Simulation summary

Crystal, Symmetry, System, Method, Result
TlGaO₂, "C2, #5", -, r²SCAN+rVV10, V/N 15.3 Å3/atom
TiPdPb, "F-43m, #216", "temperature: 600, bands: hse06, carriers: electrons, doping: 19", strained cells' stresses (r²SCAN), longitudinal (P-wave) modulus fed into AMSET 174 GPa
Lu₂ZrS₅, "Pnma, #62", -, "r²SCAN+rVV10 with the gap of HSE06, with independent particles", max. principal optical refractive index extrapolated to zero photon energy 2.89; single-oscillator energy E0 5.3 eV
Sn₂GeRuS₄, "P1, #1", -, HSE06, theoretical band gap 1.96 eV